Computed values

- monoclinic zirconium oxide (P21/c), point defect Au(Zr), net spin 1 μB at charge -4 and 0 μB at charge -5: DD-r2SCAN (remark: it has rearranged away from the named sites; one charge is never the lowest (negative U); an unsure charge correction; such values missed their lab check) photon energy of vertical emission on electron capture at charge -4, if radiative 0.13 eV, vertical excitation energy from the defect level to the CBM, initial charge state -5 2.77 eV
- monoclinic HfO2 (P21/c), Si on Hf's site next to W on Hf's site, net spin 2 μB at charge 0 and 1 μB at charge -1, in a metastable form at charge -1: HSE06 (remark: the host also self-traps holes; such energies were too low in their lab check) vertical emission energy for recombination of a valence band hole with the defect in charge state -1 3.99 eV